Simulation summary

When the YH (101) surface in P4_2/mmc is calculated with r2SCAN+rVV10, the surface energy σ is 1.05 J m-2.
When the Ni2BaSi2 (103) surface in I4/mmm (spin-restricted) is calculated with r2SCAN, the surface energy σ is 0.82 J m-2.
When the SnAuLu (0001) surface in P-6m2 is calculated with r2SCAN+rVV10, the surface energy σ is 1.30 J m-2.
We ran PBE on the (110) surface of CsCl-type MgRh in Pm-3m and found that its surface energy σ is 1.53 J m-2.
We ran r2SCAN on the full-Heusler Pd2MgSb (111) surface and found that its surface energy σ is 0.97 J m-2.
We ran r2SCAN+rVV10 on the ZrTlTeSe (10-13) surface in P3m1 and found that its surface energy σ is 0.32 J m-2.
When the ThYN2 (10-14) surface in R-3m is calculated with PBE, the surface energy σ is 1.02 J m-2.
When the Y3La (211) surface in Pm-3m is calculated with PBE, the surface energy σ is 0.98 J m-2.
When the RhLaGe (001) surface in Pmmn is calculated with r2SCAN+rVV10, the surface energy σ is 0.66 J m-2.
We ran r2SCAN+rVV10 on the WSe3Cl (011) surface in P-1 and found that its surface energy σ is 0.14 J m-2.
We ran r2SCAN+rVV10 on the TlPd2Sc (331) surface in Fm-3m and found that its surface energy σ is 1.52 J m-2.
When the (100) surface of LaAlN2 in P21/c is calculated with r2SCAN+rVV10, the surface energy σ is 0.93 J m-2.
When the NiBaC (101) surface in Pnma is calculated with r2SCAN, the surface energy σ is 0.54 J m-2.
When the (10-11) surface of K2Pd3As in R-3m is calculated with r2SCAN, the surface energy σ is 0.44 J m-2.
We ran r2SCAN+rVV10 on the CsSiHSe (11-1) surface in P2_1/m and found that its surface energy σ is 0.31 J m-2.
We ran r2SCAN+rVV10 on the ZnMg2I6 (0001) surface in P-31m and found that its surface energy σ is 0.10 J m-2.
When the TlLiO2 (11-26) surface in R-3m is calculated with r2SCAN+rVV10, the surface energy σ is 0.81 J m-2.
When the Pd3Rb2Sb (10-11) surface in R-3m is calculated with r2SCAN, the surface energy σ is 0.30 J m-2.
We ran r2SCAN+rVV10 on the (01-12) surface of BaGaPbH in P3m1 and found that its surface energy σ is 0.85 J m-2.
When the PtIrY2Sr (001) surface in Pmmn is calculated with r2SCAN+rVV10, the surface energy σ is 0.45 J m-2.
We ran r2SCAN on the (20-1) surface of WP2 in C2/m and found that its surface energy σ is 1.14 J m-2.
We ran PBE on the CuBaSb (10-12) surface in P6_3/mmc and found that its surface energy σ is 0.54 J m-2.
We ran r2SCAN+rVV10 on the AlBaSiH (0001) surface in P3m1 (remark: may be polar) and found that its surface energy σ is 1.09 J m-2.
When the C15 Ru2La (110) surface in Fd-3m is calculated with PBE, the surface energy σ is 1.41 J m-2.
We ran r2SCAN+rVV10 on the BiRa3BO3 (001) surface in Pmn2_1 and found that its surface energy σ is 0.54 J m-2.
We ran r2SCAN+rVV10 on the MoSi2-type PdTi2 (001) surface in I4/mmm and found that its surface energy σ is 2.23 J m-2.
When the Heusler GaNi2Sc (111) surface (spin-restricted) is calculated with r2SCAN, the surface energy σ is 1.73 J m-2.
We ran r2SCAN on the PtLa3Ge2 (101) surface in Pnma and found that its surface energy σ is 0.74 J m-2.
We ran PBE on the (001) surface of ReAl in P4/nmm and found that its surface energy σ is 1.73 J m-2.
When the TlPd3Ba2 (11-20) surface in R-3m is calculated with r2SCAN, the surface energy σ is 0.40 J m-2.
We ran r2SCAN on the Al4Zr5 (10-10) surface in P6_3/mcm and found that its surface energy σ is 1.78 J m-2.
When the (110) surface of half-Heusler YPdSb in F-43m is calculated with r2SCAN+rVV10, the surface energy σ is 1.44 J m-2.